formula; symmetry; case; method; bond length r(F–Si) in the defect centre [angstrom]; total spin moment m_spin [μB]
4H-carborundum; No. 186; complex formed by F replacing C and a Si antisite on the C site (F_C–Si_C), polytype 4H, defect charge 0, local symmetry C1; DFT-r2SCAN; 1.628; 1